Computed values

crystal	case	theory	remark	activation free energy at 25 °C (largest rise from the reactants or any earlier minimum) [kJ/mol]	lg(k/s⁻¹) per bond from Eyring theory at 25 °C and c(etchant) = 1 mol/L
splitting of the Si–Si linkage of SiH$_3$-SiH$_3$ (a cluster representing silicon) by HF dissolved in water	2 extra explicit H2O, [etchant] = 1 M, associative pathway	PBE0-D3(BJ)/SMD//B3LYP-D4	this method missed its lab check	113.7	-7.1